Calculated properties

We ran DFT (PBEsol) on the band of the Si-O stretch of O bonded to Hf and Si (mixed with the Hf-O stretch of O bonded to Hf and Si; one mode per cell) at the reacting site before the step O-HfCl3* + tBuOH → O-HfCl2(OtBu)* + HCl (earlier: HfCl4 binds at O-H and loses Cl as HCl) on α-cristobalite SiO2(101) with 4.9 single silanols per nm² (1.6 nm² cell) and found that its mean length of the stretching bonds is 1.629 Å.